Computed values

compound; system; theory; remark; result
amorphous Al2O3 surface bearing 7.2 OH groups per nm²; "reaction Ru(tmm)(CO)3 → Ru(tmm)(CO)2* + CO (Ru(tmm)(CO)3 = tricarbonyl(trimethylenemethane)ruthenium) at a full inhibitor layer of aniline (bound by aniline + OH* → C6H6N* + H2O; 4.5 per nm²), 1.11 nm² cell, gas at 10 Pa"; transition-state theory on r2SCAN+rVV10; "not checked against measurements; a surface atom is drawn up, over an unknown barrier; from a constrained structure, not a true saddle; one patch of a glass that a learned potential made; the slab has a lower form; with estimated vibrations"; "Arrhenius Ea of the reaction from the adsorbed state at 250 °C 6.55 eV; log₁₀ of the Arrhenius prefactor for the surface reaction starting from the adsorbed state, in s⁻¹, at 250 °C 13.4; log10 of the forward rate constant from the adsorbed state (s⁻¹) at 250 °C -49.7; log10 of the reaction probability per impingement at T = 250 °C -63.8"
NH2/NH-terminated amorphous Si3N4 (4.3 NH2/nm², 4.3 NH/nm²); "reaction N-H* + Ru(dmpd)2 → N-Ru(dmpd)* + Hdmpd (Ru(dmpd)2 = bis(2,4-dimethylpentadienyl)ruthenium) at a full inhibitor layer of acetic acid (bound by AcOH + NH2* → C2H3O2* + NH3; 4.3 per nm²), less one molecule per cell,, 1.16 nm² cell, gas at 10 Pa"; transition-state theory on r2SCAN+rVV10; "not checked against measurements; a spectator ligand has slipped on or left its metal; its edge-sharing tetrahedra may be unusually reactive; one patch of a glass that a learned potential made; the slab has a lower form; with estimated vibrations"; "Arrhenius Ea of the reaction from the adsorbed state at 250 °C 2.97 eV; log₁₀ of the Arrhenius prefactor for the surface reaction starting from the adsorbed state, in s⁻¹, at 250 °C 12.9; log10 of the forward rate constant from the adsorbed state (s⁻¹) at 250 °C -15.7; common logarithm of the rate coefficient for the reverse process (per second) at 250 °C 3.4; log10 of the reaction probability per impingement at T = 250 °C -27.2"
amorphous Ta2O5 surface bearing 4.7 OH groups per nm²; "reaction O-H* + HfCl4 → O-HfCl3* + HCl at a full inhibitor layer of butanethiol (bound by BuSH + OH* → C4H9S* + H2O; 3.1 per nm²), less one molecule per cell,, 1.27 nm² cell, gas at 10 Pa"; transition-state theory on HSE06-D3(BJ)//r2SCAN+rVV10; "not checked against measurements; an unconfirmed saddle; one patch of a glass that a learned potential made; the slab has a lower form; with estimated vibrations"; "Arrhenius Ea of the reaction from the adsorbed state at 250 °C 0.86 eV; log10 of the forward rate constant from the adsorbed state (s⁻¹) at 250 °C 4.8; common logarithm of the rate coefficient for the reverse process (per second) at 250 °C 12.4; log10 of the reaction probability per impingement at T = 250 °C 0.0"
amorphous SiO2 surface bearing 4.1 OH groups per nm²; "reaction O-H* + HfCp(OMe)3 → O-Hf(C5H5)(OMe)2* + MeOH (HfCp(OMe)3 = (cyclopentadienyl)trimethoxohafnium) at a full inhibitor layer of bis(dimethylamino)dimethylsilane (bound by SiMe2(NMe2)2 + H* → SiC4H12N* + C2H7N; 2.1 per nm²), 1.45 nm² cell, gas at 10 Pa"; transition-state theory on r2SCAN+rVV10; "not checked against measurements; one patch of a glass that a learned potential made; the slab has a lower form; with estimated vibrations"; "Arrhenius Ea of the reaction from the adsorbed state at 250 °C 0.56 eV; log₁₀ of the Arrhenius prefactor for the surface reaction starting from the adsorbed state, in s⁻¹, at 250 °C 8.3; log10 of the forward rate constant from the adsorbed state (s⁻¹) at 250 °C 3.0; common logarithm of the rate coefficient for the reverse process (per second) at 250 °C 7.3; log10 of the reaction probability per impingement at T = 250 °C -9.1"
bare TiN(100) slab; "reaction Hf(OiPr)4 → C12H27HfO4* + H* (by C-H scission, on the surface's metal atoms; Hf(OiPr)4 = tetraisopropoxohafnium), 1.78 nm² cell, gas at 10 Pa"; transition-state theory on optB88-vdW//r2SCAN+rVV10; r2SCAN+rVV10 missed its lab check on sticking probabilities; "Arrhenius Ea of the reaction from the adsorbed state at 250 °C 1.69 eV; log10 of the forward rate constant from the adsorbed state (s⁻¹) at 250 °C -3.8; common logarithm of the rate coefficient for the reverse process (per second) at 250 °C 3.5; log10 of the reaction probability per impingement at T = 250 °C 0.0"
bare (110) face of molybdenum; "reaction [C6H5N]H* + GaCl3 → [C6H5N]GaCl2* + HCl at a full inhibitor layer of aniline (bound by aniline → C6H6N* + ½ H2; 2.6 per nm²), 1.54 nm² cell, gas at 10 Pa"; transition-state theory on optB88-vdW//r2SCAN+rVV10; "not checked against measurements; from a constrained structure, not a true saddle; the true top may be higher; with estimated vibrations"; "Arrhenius Ea of the reaction from the adsorbed state at 250 °C 1.99 eV; log10 of the forward rate constant from the adsorbed state (s⁻¹) at 250 °C -6.1; log10 of the reaction probability per impingement at T = 250 °C -10.2"
bare (111) face of copper; "reaction Hf(NEtMe)4 → C12H31HfN4* + H* (by C-H scission; Hf(NEtMe)4 = tetrakis(ethylmethylamido)hafnium) at a full inhibitor layer of acetic acid (bound by AcOH → C2H3O2* + ½ H2; 6.7 per nm²), 1.48 nm² cell, gas at 10 Pa"; transition-state theory on r2SCAN+rVV10; "not checked against measurements; the inhibitors move aside, over an unknown barrier; with estimated vibrations"; "Arrhenius Ea of the reaction from the adsorbed state at 250 °C 2.23 eV; log₁₀ of the Arrhenius prefactor for the surface reaction starting from the adsorbed state, in s⁻¹, at 250 °C 12.4; log10 of the forward rate constant from the adsorbed state (s⁻¹) at 250 °C -9.0; log10 of the reaction probability per impingement at T = 250 °C -24.8"
bare (111) face of platinum; "reaction MoCl5 → MoCl4* + Cl* at a full inhibitor layer of trimethoxy(propyl)silane (bound by Si(nPr)(OMe)3 → SiC6H15O3* + ½ H2; 1.8 per nm²), less one molecule per cell,, 1.67 nm² cell, gas at 10 Pa"; transition-state theory on rev-vdW-DF2//r2SCAN+rVV10; "not checked against measurements; its electronic state is in doubt; with estimated vibrations"; "Arrhenius Ea of the reaction from the adsorbed state at 400 °C 0.28 eV; log10 of the forward rate constant from the adsorbed state (s⁻¹) at 400 °C 11.1; common logarithm of the rate coefficient for the reverse process (per second) at 400 °C 10.8; base-10 logarithm of the per-site forward rate in s⁻¹ at 400 °C, assuming no reverse reaction 4.1"
bare (0001) face of ruthenium; reaction thiophene → C4H3S* + H* (by C-H scission), 1.01 nm² cell, gas at 10 Pa; transition-state theory on optB88-vdW//r2SCAN+rVV10; "r2SCAN+rVV10 missed its lab check on sticking probabilities; with estimated vibrations"; "Arrhenius Ea of the reaction from the adsorbed state at 250 °C 0.82 eV; log10 of the forward rate constant from the adsorbed state (s⁻¹) at 250 °C 5.6; common logarithm of the rate coefficient for the reverse process (per second) at 250 °C 8.2; log10 of the reaction probability per impingement at T = 250 °C 0.0"
bare W(110); "reaction [CH3S]* + MoCl5 → Cl* + [CH3S]MoCl4 at a full inhibitor layer of methanethiol (bound by MeSH → CH3S* + ½ H2; 8.1 per nm²), less one molecule per cell,, 1.48 nm² cell, gas at 10 Pa"; transition-state theory on optB88-vdW//r2SCAN+rVV10; "not checked against measurements; each molecule is taken to wait as the bound ion; from a constrained structure, not a true saddle; the adsorbed precursor is ionized, so this holds only at about one per cell; the products lie above the transition state; the reference layer relaxed to a lower form; with estimated vibrations"; "Arrhenius Ea of the reaction from the adsorbed state at 400 °C 1.57 eV; log10 of the forward rate constant from the adsorbed state (s⁻¹) at 400 °C -0.4"
H-passivated Ge(100)-2×1 with each dimer atom bonded to one H; reaction Ge-H* + PCl3 → Ge-Cl* + PHCl2, 1.28 nm² cell, gas at 10 Pa; transition-state theory on HSE06-D3(BJ)//r2SCAN+rVV10; r2SCAN+rVV10 missed its lab check on sticking probabilities; "Arrhenius Ea of the reaction from the adsorbed state at 250 °C 1.20 eV; log10 of the forward rate constant from the adsorbed state (s⁻¹) at 250 °C 1.2; common logarithm of the rate coefficient for the reverse process (per second) at 250 °C -3.7; log10 of the reaction probability per impingement at T = 250 °C -11.5"
hydroxylated monoclinic ZrO2(-111), with 4.5 bridging OH per nm²; "reaction O-H* + Ru(tmm)(CO)3 → O-Ru(CO)3(tmm·H)* (Ru(tmm)(CO)3 = tricarbonyl(trimethylenemethane)ruthenium) at a full inhibitor layer of trimethoxy(propyl)silane (bound by Si(nPr)(OMe)3 + H* → SiC5H13O2* + CH4O; 2.3 per nm²), 1.33 nm² cell, gas at 10 Pa"; transition-state theory on rev-vdW-DF2//r2SCAN+rVV10; "not checked against measurements; from a constrained structure, not a true saddle; with estimated vibrations"; "Arrhenius Ea of the reaction from the adsorbed state at 250 °C 3.72 eV; log10 of the forward rate constant from the adsorbed state (s⁻¹) at 250 °C -22.7; log10 of the reaction probability per impingement at T = 250 °C -37.5"
amorphous HfO2 with 6.7 OH per nm²; reaction OH* + BuCCH → C6H9* + H2O (BuCCH = 1-hexyne), 1.19 nm² cell, gas at 10 Pa; transition-state theory on HSE06-D3(BJ)//r2SCAN+rVV10; "r2SCAN+rVV10 missed its lab check on sticking probabilities; one patch of a glass that a learned potential made"; "Arrhenius Ea of the reaction from the adsorbed state at 250 °C 0.98 eV; log10 of the forward rate constant from the adsorbed state (s⁻¹) at 250 °C 2.8; common logarithm of the rate coefficient for the reverse process (per second) at 250 °C 10.5; log10 of the reaction probability per impingement at T = 250 °C -5.2"
Cu2O(100) slab with 5.6 bridge-bonded OH per nm² (native Cu oxide model); "reaction C4H12NOSi* + H2O → C4H13NOSi + OH* at a full inhibitor layer of bis(dimethylamino)dimethylsilane (bound by SiMe2(NMe2)2 + H* → SiC4H12N* + C2H7N; 1.4 per nm²), 1.43 nm² cell, gas at 10 Pa"; transition-state theory on r2SCAN+rVV10; "this method missed its lab check on layers' densities and losses; the saddle may be that of another motion"; "Arrhenius Ea of the reaction from the adsorbed state at 250 °C 1.46 eV; log₁₀ of the Arrhenius prefactor for the surface reaction starting from the adsorbed state, in s⁻¹, at 250 °C 13.3; log10 of the forward rate constant from the adsorbed state (s⁻¹) at 250 °C -0.7; common logarithm of the rate coefficient for the reverse process (per second) at 250 °C 12.4; log10 of the reaction probability per impingement at T = 250 °C -11.2"